Simulation summary

Formula & Symmetry & Method & Energy of formation [eV per atom] \\
\hline
tetragonal Ga$_{7}$PdSr$_{2}$ & P$\bar{4}$m2, no. 115 & r²SCAN & -0.55 \\
monoclinic Au$_{3}$Ag$_{4}$Pd$_{2}$ & C2/m, no. 12 & r²SCAN & -0.12 \\
triclinic (C$_{4}$H$_{10}$O$_{2}$N)Cl·H$_{2}$O & P1, no. 1 & r2SCAN+rVV10 & -0.57 \\
Ca2La3Pd2 & C2/m & r²SCAN & -0.46 \\